formula & system & theory & ¹⁷O principal hyperfine coupling constant (smallest in magnitude) [MHz] & intermediate-magnitude principal value of the ¹⁷O hyperfine tensor [MHz] & ¹⁷O principal hyperfine coupling constant (largest in magnitude) [MHz] & core-polarisation term of the isotropic ¹⁷O HFCC [MHz] \\
\hline
monoclinic HfO2 & calcium–vacancy complex (Ca_Hf–Va_O), charge -1, spin 1/2, on the O site with 3 Hf at a mean 2.08 Å, about C1 symmetry, nucleus: O with 3 Hf at 2.09 to 2.22 Å and 1 Ca at 2.33 Å, 4.52 Å from the atom with the most spin & hybrid DFT (HSE06) & -3.90 & -4.07 & -12.8 & 1.88 \\
sapphire (Al2O3) & carbon–carbon complex (C_Al–C_O), charge 0, spin 1/2, about C1 symmetry, nucleus: O with 1 C at 1.37 Å and 3 Al at 2.00 to 2.16 Å, 2.36 Å from the atom with the most spin & hybrid DFT (HSE06) & -7.60 & -9.24 & -27.2 & 4.04 \\
m-ZrO2 & iron at the zirconium position, charge -2, spin 2, about C1 symmetry, nucleus: O with 2 Zr at 2.00 to 2.03 Å and 1 Fe at 2.15 Å, 2.15 Å from the atom with the most spin & hybrid DFT (HSE06) & -6.67 & -7.42 & -12.8 & 1.36 \\